DFT results

B3LYP-D4/C-PCM predicts that the transition state in the aqueous oxidation of the Si-Si bond of Si(SiH3)3-SiH3 (a cluster model of silicon) by H2O2 with HCl (3 further explicit waters, etchant at 1 mol/L, its parts already together, one-step oxidation; at this point: 2 Si-O bonds form, Si-Si breaks, O-O breaks and 2 H transfers) has a Si–Si distance to the leaving group of 2.424 Å, a modulus of the imaginary frequency ωi of 435 cm-1, a Si-O distance (forming bond) of 2.666 Å and an angle between the incoming and leaving groups at the reaction center of 44 degrees.
B3LYP-D4/C-PCM gives the first intermediate in the aqueous cleavage of the Si-Si bond of SiF3-SiH2OH (a cluster model of silicon) by F⁻ (3 further explicit waters, etchant at 1 mol/L, associative path; at this point: adduct) a Si–Si distance to the leaving group of 2.347 Å.